Simulation summary

compound & symmetry & system & method & remark & result \\
\hline
CoAlGe & P4/nmm & +2% biaxial strain in the (110) plane & DFT (PBEsol) & without LO-TO splitting & maximum zone-center phonon frequency (no LO-TO splitting) 335 cm⁻¹ \\
RbCsSe & P4$_{2}$/mmc & - & hybrid DFT (HSE06) & - & wavenumber of the lowest-lying optical phonon at the Brillouin zone centre (negative if imaginary) 37.47 cm⁻¹ \\
Zn$_{2}$SrO$_{3}$ & Immm & ε$_{biax}$ = -4.5% in the (001) plane & DFT (PBEsol) & - & distance from strontium to the furthest atom in its first coordination sphere 2.621 Å; strain perpendicular to the (001) plane 4.208 % \\
Al4NP3 & Amm2 & - & MACE-MPA-0 (machine-learned potential) & - & formation energy -0.7 eV atom⁻¹ \\